Simulation summary

Task: estimate the r2SCAN meta-GGA result for Ga8Ta7MoF48 (P1).
Answer: average volume per atom 16 Å³/atom

Task: estimate the HSE06 hybrid DFT result for CuCrO4 (Cmcm).
Answer: formation energy -1.2 eV/atom

Task: estimate the the study of doping limits (r²SCAN, against HSE06's band edges) result for cristobalite-type BAsO4 (I-4).
Answer: n-type doping limit below the CBM 1.40 eV, p-type Fermi level limit above E_v 1.61 eV and minimum of the electron and hole doping limits 1.40 eV

Q: What does r2SCAN meta-GGA give for Nb3Si2 (P4/mbm)?
A: The α_V/3 at room temperature (r2SCAN, full QHA) is 6.7 10⁻⁶/K and the degree of cancellation of the positive thermal expansivity contribution by negative-γ phonon modes at room temperature (r2SCAN meta-GGA) is 0.00 %.

Q: What does HSE06+D3 give for Zr3Te2S4 (P-3m1)?
A: The mass per unit volume is 5.19 g/cc and the energy above the lowest-energy combination of other phases is 47 meV per atom.

Task: estimate the r²SCAN+rVV10 result for MnB11S12O54 (P1) (remark: the magnetic order is undecided).
Answer: largest atomic magnetic moment 3.07 μ_B, J_s 0.06 T and lowest energy among non-FM spin configurations, referenced to FM 0.0 meV per magnetic atom

Task: estimate the r2SCAN meta-GGA result for Sc3In (Pm-3m).
Answer: elongation of the Wulff shape 1, flatness of the Wulff polyhedron 1, percentage area of the main crystallographic form in the equilibrium habit 67 %, weighted surface energy γ̄ (Wulff shape) 1.204 J/m2, formation energy ΔE_f for a 5 nm crystallite -0.137 eV/atom and equilibrium morphology sphericity 0.92

Q: What does RPBE give for BaAg (Pnma) (remark: +3.34 eV and +3.84 eV on other faces)?
A: The ΔE_C (RPBE) is 3.58 eV.

Task: estimate the r²SCAN+rVV10 result for a neutral Te vacancy in Tl2CdTe2 (P21/c) (Te-rich).
Answer: formation enthalpy 1.9 eV

Task: estimate the HSE06 hybrid DFT result for Cu2CdGeSe3S (Cm).
Answer: theoretical band gap 1.1 eV

Q: What does r²SCAN+rVV10 give for InAlN2(11-20) (P3m1)?
A: The VBM depth below vacuum is 5.4 eV.

Q: What does r2SCAN meta-GGA give for HfCoGe2 (P4/nmm)?
A: The average volume per atom is 16 Å³/atom.

Task: estimate the r2SCAN meta-GGA result for V15MoC8 (Cm).
Answer: mass per unit volume 6.09 g/cc, energy above the lowest-energy combination of other phases 25 meV per atom, cohesion energy 6.23 eV/atom and Fermi-level density of states 0.48 per eV per atom

Q: What does a hydrogen-like model (on r²SCAN's band mass) give for an Au interstitial defect in gamma-Mg2GeO4 (remark: a hydrogen-like estimate)?
A: The donor level below the CBM is 0.07 eV.

Q: What does r²SCANh give for Mg15HgC8 (F-43m)?
A: The total magnetic moment per atom is 0.0 Bohr magnetons per atom.

Q: What does r2SCAN meta-GGA give for Ba2YIrO6 (Fm-3m)?
A: The formation energy is -2.6 eV/atom.